compound	symmetry	functional	result
cubic LaPd₄Ag	F4̄3m	DFT-r2SCAN	computed band gap 0.00 eV
KInZrF6	P-31c	DFT-r2SCAN	electrons per atom (filled shells, Zr 4d) 1.5; band centre from the valence band top (filled shells, Zr 4d) -4.90 eV; electrons per atom (filled shells, F 2p) 5.6; band centre from the valence band top (filled shells, F 2p) -3.88 eV